DFT results

* ordered AuGa1.5Al0.5 (space group P-4m2): DFT (r2SCAN) elastic modulus c11 130 GPa, elastic modulus c12 65.4 GPa, elastic modulus c13 84.3 GPa, elastic modulus c33 116 GPa, elastic modulus c44 33.0 GPa, elastic modulus c66 15.3 GPa
* Mn4Fe3Al (space group Immm): DFT (r2SCAN) elastic modulus c44 73.0 GPa, elastic modulus c55 134 GPa, elastic modulus c66 119 GPa
* Sr2Ag4Al3 (space group Fmmm): DFT (r2SCAN) (remark: elastically unstable) elastic modulus c44 29.2 GPa, elastic modulus c55 -33.7 GPa, elastic modulus c66 33.8 GPa
* Na2Zn(OH)4 (space group P21/c): DFT (r2SCAN) elastic modulus c44 23.7 GPa, elastic modulus c55 16.5 GPa, elastic modulus c66 17.6 GPa, elastic modulus c15 3.1 GPa, elastic modulus c25 3.3 GPa, elastic modulus c35 -4.2 GPa
* CrFe3As4 (space group Pm): DFT (r2SCAN) elastic modulus c44 58.5 GPa, elastic modulus c55 92.8 GPa, elastic modulus c66 97.1 GPa, elastic modulus c15 -0.6 GPa, elastic modulus c25 4.3 GPa, elastic modulus c35 1.2 GPa
* K4EuP2S8 (space group Ibam): r2SCAN+rVV10 elastic modulus c11 55.3 GPa, elastic modulus c12 9.1 GPa, elastic modulus c13 18.5 GPa, elastic modulus c22 44.1 GPa, elastic modulus c23 14.6 GPa, elastic modulus c33 52.0 GPa
* ordered MnTe1.5Se0.5 (space group Pm): r2SCAN+rVV10 elastic modulus c11 38.3 GPa, elastic modulus c12 25.7 GPa, elastic modulus c13 25.5 GPa, elastic modulus c22 76.2 GPa, elastic modulus c23 26.5 GPa, elastic modulus c33 79.9 GPa
* ZnNi4O5 (space group Immm): r2SCAN+U elastic modulus c11 341 GPa, elastic modulus c12 132 GPa, elastic modulus c13 155 GPa, elastic modulus c22 368 GPa, elastic modulus c23 130 GPa, elastic modulus c33 337 GPa
* Sr5Zr3F22 (space group P21212): DFT (r2SCAN) elastic modulus c44 54.9 GPa, elastic modulus c55 32.9 GPa, elastic modulus c66 35.2 GPa
* Y2Ir5B4 (space group Fmmm): DFT (r2SCAN) elastic modulus c11 475 GPa, elastic modulus c12 117 GPa, elastic modulus c13 125 GPa, elastic modulus c22 358 GPa, elastic modulus c23 164 GPa, elastic modulus c33 450 GPa
* AgCuF4 (space group P21/c): DFT (r2SCAN) elastic modulus c44 17.8 GPa, elastic modulus c55 28.5 GPa, elastic modulus c66 50.6 GPa, elastic modulus c15 26.2 GPa, elastic modulus c25 1.4 GPa, elastic modulus c35 34.8 GPa
* MoPd2Pt3 (space group Cmmm): DFT (r2SCAN) elastic modulus c44 110 GPa, elastic modulus c55 126 GPa, elastic modulus c66 125 GPa
* C15H12N2O3 (space group P21): r2SCAN+rVV10 elastic modulus c44 5.8 GPa, elastic modulus c55 5.5 GPa, elastic modulus c66 6.6 GPa, elastic modulus c15 1.4 GPa, elastic modulus c25 -0.2 GPa, elastic modulus c35 -0.9 GPa
* LaGaOS2 (space group Pca21): DFT (r2SCAN) elastic modulus c44 36.2 GPa, elastic modulus c55 37.1 GPa, elastic modulus c66 35.2 GPa
* Rh4AgZn5 (space group P4/mmm): DFT (r2SCAN) elastic modulus c11 226 GPa, elastic modulus c12 143 GPa, elastic modulus c13 135 GPa, elastic modulus c33 229 GPa, elastic modulus c44 91.0 GPa, elastic modulus c66 108 GPa
* Ca2GaTaO6 (space group C2/m): DFT (r2SCAN) elastic modulus c46 7.6 GPa